Calculations on tetrakis(dimethylamido)hafnium adsorbed on a full inhibitor layer of 1,2,4-triazole (bound by triazole → C2H3N3*; 3.8 per nm²) on bare Ru(0001) (1.57 nm² cell, gas at 10 Pa) with transition-state theory on rev-vdW-DF2//r2SCAN+rVV10 (remark: not checked against measurements; with estimated vibrations) yield a log10(θ) at adsorption-desorption equilibrium for the intact molecule, 250 °C, reactions ignored of -8.8.
With transition-state theory on r2SCAN+rVV10, we obtain for bis(diethylamino)silane adsorbed on a full inhibitor layer of (dimethylamino)trimethylsilane (bound by SiMe3(NMe2) + H* → SiC3H9* + C2H7N; 2.8 per nm²), less one molecule per cell, on a-SiO$_2$ (4.1 OH/nm²) (at a gas pressure of 10 Pa, in a 1.45 nm² simulation cell) (remark: not checked against measurements; one patch of a glass that a learned potential made; the slab has a lower form; with estimated vibrations) a log10(θ) at adsorption-desorption equilibrium for the intact molecule, 250 °C, reactions ignored of -8.8.
With transition-state theory on r2SCAN+rVV10, we obtain for tetrakis(ethylmethylamido)hafnium adsorbed on bare W(110) (1.13 nm² cell, gas at 10 Pa) (remark: crowded by its periodic images) a log10(θ) at adsorption-desorption equilibrium for the intact molecule, 250 °C, reactions ignored of 0.0.
With transition-state theory on rev-vdW-DF2//r2SCAN+rVV10, we obtain for bis(ethylcyclopentadienyl)ruthenium adsorbed on a full inhibitor layer of 3-hexyne (bound by hexyne → C6H9* + ½ H2; 3.3 per nm²) on clean Mo(110) (at a gas pressure of 10 Pa, in a 1.54 nm² simulation cell) (remark: not checked against measurements; with estimated vibrations) a log10(θ) at adsorption-desorption equilibrium for the intact molecule, 250 °C, reactions ignored of -8.5.